First-principles data

| crystal | symmetry | case | method | remark | result |
|---|---|---|---|---|---|
| TiMoN | P31m, no. 157 | - | LDA | - | calculated band gap 0.0 eV |
| AgSn₂Br₅ | C2/c, no. 15 | - | PBEsol | - | VRH shear modulus G 8.85 GPa; Hill-averaged Young's modulus 23.81 GPa; isotropic Poisson ratio (VRH) 0.345; vL (polycrystal) 2.587 km s⁻¹; aggregate shear-wave velocity VS 1.260 km s⁻¹ |
| Ca2LaNbO6 | R3 | at 16 GPa | PBEsol | - | calculated band gap 3.8 eV |
| rhodium aluminide | R3̄m, no. 166 | - | TM | - | N(E) within ~0.4 eV of EF 0.338 states/eV per atom |
| chalcopyrite zinc silicon nitride | - | under biaxial strain of -0.5% in the (001) plane | r2SCAN | - | out-of-plane strain normal to (001) 0.543 % |
| La₂AlGa | Amm2, no. 38 | - | r2SCAN | - | average volume per atom 29 A^3/atom |
| CaTlSeBr | R3m, no. 160 | - | LDA | - | calculated band gap 2.1 eV |
| BaMoBiO₆ | P312, no. 149 | in the unit cell of BaMoSbO₆ | HSE06 | without LO-TO splitting | top zone-centre optical mode 743 cm-1 |
| YMn2Cu | R3m | on the lattice of YMn2Zn | PBEsol | doubtful | nearest-neighbor distance averaged over all atoms 2.475 Å; average distance from the Cu site to its 6 nearest neighbors 2.455 Å |
| In3BNSb3 | R3m | - | HSE06 | - | formation energy per atom 0.4 eV atom⁻¹ |
| Mo₆B₃C | Amm2, no. 38 | -1.5% biaxial (001) strain at constant perpendicular cell length | OFR2 | - | N(E) within ~0.2 eV of EF 0.491 states/eV per atom; strain-induced change in total energy 12.24 meV/atom; average in-plane stress (tensile positive) -11.73 GPa |
| GaAl₂P₂As | P3m1, no. 156 | +2.25% biaxial (0001) strain at constant perpendicular cell length | CHGNet 0.3.0 (machine-learned potential) | - | strain-induced change in total energy 9.525 meV/atom; average in-plane stress (tensile positive) 3.068 GPa |
| Hf2WN3 | Immm | - | PET-MAD-S 1.6 (machine-learned potential) | without LO-TO splitting | top zone-centre optical mode 514 cm-1 |
| La₃Bi₂Se | Immm, no. 71 | - | PBEsol | - | calculated band gap 0.0 eV |
| Mg₂Cd₄SeSTe₄ | Cm, no. 8 | - | MACE-MPA-0 (machine-learned potential) | - | average volume per atom 33 A^3/atom |
| Zr₃S₂Se₄ | R3, no. 146 | uniaxially strained by -1% along [0001] | PET-OMat-S+D3(BJ) (machine-learned potential) | - | lowest optical phonon frequency at Γ (imaginary shown as negative) 71.21 cm-1 |